Computed values

the aqueous reaction H2O2 + GeHF(GeH3)2 → H2O + GeF(OH)(GeH3)2, undissociated molecules at 1 mol/L in pure water, no explicit solvent | PBE0-D3(BJ)/SMD//B3LYP-D4 (remark: checked against only a few measurements) | Gibbs energy of reaction at 25 °C -370.6 kJ/mol
monoclinic HfO2, Sr-on-Hf substitution complexed with H at an interstitial site, spin magnetic moments of 1 and 0 μB in charge states -2 and -3, respectively | HSE (remark: one charge is never the lowest (negative U); the pair isn't bound at some charges) | mass-weighted displacement ΔQ between the charge states (-2/-3) 4.96 amu^½ Å | largest displacement of an atom between the charge states (-2/-3) 0.67 Å
CHCHCHCHCHCHCHC adsorbed on Al-terminated θ-CuAl2(001) | r2SCAN+rVV10//rev-vdW-DF2 (remark: the same calculation in rev-vdW-DF2 missed its lab check) | formation energy (against CH4(g) and H2(g)) 9.66 eV
a-InGaZnO4 (cooled at 270 K/ps) with interstitial O, EF at the CBM, referenced to ½O2 | DD-PBE0 (remark: a learned potential made the glass; not checked against measurements, and a related check on crystals missed) | standard deviation over sites of the formation energy (charge 0) 0.21 eV | standard deviation over sites of the formation energy (charge -2) 0.38 eV
reaction AlCpI* → AlI* + (Cp)* on Al-terminated γ-TiAl(110) | rev-vdW-DF2 (remark: this method missed its lab check) | activation barrier from the adsorbed reactant 0.38 eV
wurtzite AlN co-doped with Zn (16.7% of cation sites) and Ti (16.7% of cation sites), (0001) monodomain film, in-plane biaxial strain -3%, a single quasi-random Al32Zn8Ti8N48 configuration | DFT-LDA (remark: the same calculation in r2SCAN+rVV10 missed its lab check) | piezoelectric constant d33,f of a clamped film (along its normal) 2.66 pm/V
WC (space group P-6m2, no. 187), freestanding 0.73 nm (11-20) film, 5 ML thick | PBEsol on rescaled r2SCAN geometries (remark: this method missed its lab check on elements' work functions) | work function 4.74 eV
AlN(10-10) fully covered with Al–NH2 and N–H groups (one adsorbate per top-layer Al or N), band of the symmetric N-H stretch of weakly hydrogen-bonded NH2 bonded to Al (4 modes per cell) at the reacting site before the step N-H* + Hf(NMe2)4 → N-Hf(NMe2)3* + HNMe2, 0.9 nm² per periodic cell | r2SCAN+rVV10 | harmonic wavenumber of the band's lowest mode 3446 cm-1 | harmonic wavenumber of the band's highest mode 3457 cm-1
the reaction N(CH3)2* → CH3NCH2* + H* on Ru/Si-terminated CsCl-type RuSi(110) | rev-vdW-DF2 (remark: not checked against measurements) | reaction energy (each species adsorbed separately) 0.12 eV
wurtzite AlN co-doped with Zn (12.5% of cation sites) and Si (12.5% of cation sites), zero external stress, single Al36Zn6Si6N48 SQS cell, concerted ferroelectric switching via layered hexagonal geometry | HSE06 on r2SCAN+rVV10 geometries (remark: not checked against measurements) | switching barrier 284.1 meV per formula unit
Si-I, vanadium at an interstitial site, charge +1, spin 2, about D2d symmetry, nucleus: Si with 4 Si at 2.33 to 2.35 Å, 4.81 Å from the atom with the most spin, mean of 4 alike | PBEsol on HSE06 geometries (remark: the ground state is unsure; not a gapped ground state in this method; the isotropic part lacks core polarization) | isotropic ²⁹Si hyperfine coupling a -4.74 MHz | axial ²⁹Si hyperfine coupling b (A∥ = a + 2b) -0.55 MHz
WSe2 (4 layers, AbA BcB CaC BcB from bottom to top), atomic planes listed from the bottom, A/B/C for anions and a/b/c for cations | rev-vdW-DF2 with spin-orbit coupling (remark: not checked against measurements) | valence band maximum relative to the vacuum above (at Γ) -5.025 eV | share of the valence band maximum on layer 1 from the bottom 5 % | share of the valence band maximum on layer 2 from the bottom 33 % | share of the valence band maximum on layer 3 from the bottom 49 % | share of the valence band maximum on layer 4 from the bottom 13 % | conduction band minimum relative to the vacuum above (at 0.56 of the way from Γ to K) -4.088 eV
rhombohedral YOF (space group R-3m), interstitial Ti | r2SCAN with HSE06 band edges (remark: a lower state may be missing; less sure for a partly filled d or f shell; an unsure finite-size correction; a charge may not be stable; the host's gap may be too narrow) | transition level above valence band (+4/+3) 2.15 eV | transition level below conduction band (+4/+3) 4.49 eV | transition level above valence band (+3/+2) 2.23 eV | transition level below conduction band (+3/+2) 4.41 eV
rearranged form of bare β-Si3N4(0001), after replacing 1.3 N per nm² by 3 Cl each, reaction N(surface) + 3 HCl(g) → 3 Cl(surface) + NH3(g), 1.50 nm² cell | HSE06//r2SCAN+rVV10 (remark: not checked against measurements; a rebuilt layer, which a real surface needn't reach; its edge-sharing tetrahedra may be unusually reactive) | mean reaction energy (from zero up to this coverage) -6.99 eV | mean reaction energy (from 0.7 per nm² up to this coverage) -7.74 eV
densified glassy SiO2, one H2O molecule, closest guest–host pair H···O at 1.87 Å, in one cell's bottleneck, bounded by a ring of 10 Si plus 10 O and centred 2.01 Å from the nearest atom of the glass without the guest | PBE0-D3(BJ) on r2SCAN+rVV10 geometries (remark: not checked against measurements; the glass is a bond-switching model; a lower path may be missing) | barrier to permeation (highest point of the easiest path through the glass, relative to the free gas) 0.61 eV | barrier to diffusion (highest point of the easiest path through the glass, relative to the lowest site) 1.10 eV
aqueous equilibrium HBr ⇌ Br⁻ + H⁺ | ωB97M-V/SMD//B3LYP-D4 with 12 explicit outer waters (remark: the method's mean absolute error on like measurements is 1.1 log units; a species often fell apart among outer waters) | pKa at 25 °C -12.6 | standard Gibbs energy of reaction at 25 °C -71.7 kJ/mol